| compound | system | functional | remark | result |
|---|---|---|---|---|
| C at the (11$\bar{2}$3)[1$\bar{1}$00] symmetric tilt grain boundary of hcp Ru | one impurity atom per 0.83 nm² | r²SCAN | only its sign was checked against measurements; the host has moments that may be an artifact | Rice-Wang change in cleavage work per impurity atom (negative when embrittling), impurity at its minimum-energy site on either cleaved surface -0.66 eV; change in the Griffith work of interfacial separation due to the solute (most stable site on either fracture surface) -0.13 J/m² |
| amorphous 3:1:1 indium-gallium-zinc oxide | O atom (bonded to 3 In and 1 Ga; 2.89 Å from the defect) at an O vacancy (charge 0; the missing O was bonded to 3 In; nearest metals In at 1.9 Å, In at 1.9 Å, In at 2.0 Å, Ga at 3.5 Å and In at 3.8 Å) | r²SCAN | not checked against measurements; a learned potential made the glass; with the core hole its sign may differ | initial-state ΔBE(O 1s) vs. the O mean in the defect-free film 0.38 eV; O 1s binding energy shift in the initial-state approximation, relative to the same atom without the defect 0.14 eV |
| amorphous 5:1:3 indium-gallium-zinc oxide | Zn atom (bonded to 5 O at 1.99 to 2.20 Å), undefected host, quenched structure no. 3 | r2SCAN with semicore states | such values missed their lab check; a learned potential made the glass | C_Q(⁶⁷Zn) 14.2 MHz |
| one O atom on free-standing monolayer 1H-MoS2 with O in place of one S of the upper face | - | RPBE-D3(0) on r2SCAN+rVV10 geometries | r2SCAN+rVV10 missed the one such barrier measured; bonds of the sheet break open; the atom probably desorbs more easily than it passes; changing places with one of the sheet's atoms may be far easier; partly strain, at r2SCAN+rVV10's lattice constant | barrier to pass through the sheet from where it lands (from above) 3.73 eV; barrier to pass through the sheet from where it lands (from below) 3.76 eV |
| first transition state in the aqueous cleavage of the Zr-O bond of Zr(OH)3-OSi(OH)3 (a cluster model of a silicate of Zr) by H3PO4 | 3 further explicit waters, etchant at 1 mol/L, a path on which the metal first binds the new group; at this point: Zr-O forms | B3LYP-D4/C-PCM | - | r(Zr–O_leaving) 1.971 Å; imaginary frequency (absolute value) 75 cm^-1; forming Zr–O bond distance 3.286 Å; bond angle between the attacking and departing groups 92 degrees |
| a-InZnO (In:Zn = 1:5) | O atom (neighbours Zn at 1.95 Å (which has 4 O), Zn at 1.96 Å (4 O), Zn at 2.06 Å (4 O), Zn at 2.10 Å (4 O)), undefected host, quenched structure no. 2 | HSE06 ΔSCF on r2SCAN geometries | not checked against measurements; a learned potential made the glass | E$_{B}$(O 1s) − ⟨E$_{B}$(O 1s, defect-free film)⟩ 0.34 eV |
| layered hexagonal Al$_{0.67}$Sc$_{0.33}$N with Ti donors on 12.5% of the cation sublattice and compensating metal-site vacancies on 4.17% of it, flat layers imposed | zero pressure, one Al$_{24}$Sc$_{16}$Ti$_{6}$N$_{48}$ SQS | r2SCAN+rVV10 | not checked against measurements | a 3.467 Å; c lattice parameter 4.286 Å |
| freestanding (201)-oriented antipolar Pbca HfO$_{2}$ thin film with a thickness of 5 cation layers | hkl relative to a 10.0 Å × 5.2 Å × 5.0 Å cell, unpassivated | r2SCAN+rVV10 | this method missed its lab check; it may have no barrier to the lower form; only metastable | percent change in the distance between cation planes 1 and 2 with respect to the bulk (counting from the side with the higher vacuum level) -23.0 %; percent change in the distance between cation planes 2 and 3 with respect to the bulk (counting from the side with the higher vacuum level) 13.5 %; percent change in the distance between cation planes 3 and 4 with respect to the bulk (counting from the side with the higher vacuum level) -2.6 %; percent change in the distance between cation planes 4 and 5 with respect to the bulk (counting from the side with the higher vacuum level) -5.4 % |
| the aqueous equilibrium [CuF3(H2O)]⁻ ⇌ [CuF3(OH)]²⁻ + H⁺ | - | r2SCAN-D4/SMD//B3LYP-D4 with no outer waters and a literature proton hydration energy | the same calculation in ωB97M-V/SMD missed its lab check; the method's mean absolute error on like measurements is 4.0 log units | −log₁₀ K$_{a}$ (T = 25 °C) 13.5 |
| cluster of 4 Pt atoms on a WSe$_{2}$ monolayer | most stable configuration found, no reaction with the surface | rev-vdW-DF2 | the same calculation in r2SCAN+rVV10 missed its lab check; the program warned about an electronic state | detachment energy of one atom to an isolated adatom 1.94 eV; average binding energy per atom of the supported cluster, free-atom reference (positive = bound) 3.73 eV |
| the gas-phase dissociation CH2FI → CH2F + I | - | ωB97M-V//ωB97X-D3(BJ) | not checked against measurements | dissociation energy at 0 K 2.20 eV |
| gas-phase oxidative-addition pathway from RhCl(CO) + SiH$_{2}$Cl$_{2}$ to Rh(SiH$_{2}$Cl)Cl$_{2}$(CO) | - | PBE0-D3(BJ)//ωB97X-D3(BJ) | the same calculation in ωB97M-V missed its lab check on transition metals' reaction enthalpies | ΔH$_{rxn}$ at 298 K -82.5 kJ/mol |